Computed values

- LaInGaSn (Pmmm): r²SCAN CIE 1976 lightness 88, a* (CIELAB colour) 0.00, b* value 5, C* 5
- CaNiO3 (I4/mcm): r2SCAN+U free-carrier plasma energy without interband screening 3.04 eV, minimum unscreened plasma energy over polarizations 2.85 eV, lowest plasmon energy 3.92 eV, photon-energy span of the clear window above the plasmon 0.00 eV, plasmonic figure of merit −ε′/ε″ at 633 nm 0.08, absorptance averaged over the solar spectrum in the opaque limit 53 %
- SbP2 (C2/m): r2SCAN+rVV10 orbital-resolved DOS at EF for Sb 5s (eV⁻¹ per Sb atom) 0.019, orbital-resolved DOS at EF for Sb 5p (eV⁻¹ per Sb atom) 0.20, orbital-resolved DOS at EF for P 3p (eV⁻¹ per P atom) 0.020
- orthorhombic LaInO3 (Pnma): r²SCAN In quadrupolar coupling magnitude 38.5 MHz, highest ν_NQR(In) 6.06 MHz
- LaScO2Se (Cmcm): r²SCAN VB1–VB2 splitting 0.00 eV
- BPSe4 (P222): HSE06 calculated smallest valence-to-conduction band separation at the same k-point 2.16 eV, calculated Eg^SOC 2.14 eV
- Fr2PuO5 (P4/mmm): r2SCAN+U nearest-neighbour bond length d(Pu–O) 1.86 angstrom, nearest-neighbour bond length d(Fr–O) 3.30 angstrom
- Eu(OH)2Cl (P21/m), 151Eu Mössbauer spectrum: r²SCAN Eu Mössbauer isomer shift with respect to EuF3 1.1 mm/s
- BaHTe (R3m): r2SCAN+rVV10 n(Ba 5p) per atom summed over filled states 6.0, mean energy of the filled barium 5p states measured from the valence band edge -12.66 eV, n(H 1s) per atom summed over filled states 1.0, mean energy of the filled hydrogen 1s states measured from the valence band edge -7.59 eV, n(Te 5s) per atom summed over filled states 1.9, mean energy of the filled tellurium 5s states measured from the valence band edge -9.31 eV
- Rb2CaHfTe4 (P2/m): r2SCAN+rVV10 electron effective mass along b 0.19 mₑ, electron effective mass along [101] 1.5 mₑ, electron effective mass at 7° from [10−1] 26 mₑ
- ZnCoMnF6 (P-31c): r2SCAN+U absolute difference between majority- and minority-spin VBM energies 1.37 eV, conduction band edge splitting ΔEc between spin channels 0.32 eV
- NaV(HPO4)2 (C2/c): r2SCAN+U VB1–VB2 splitting in the spin channel of the VBM 0.00 eV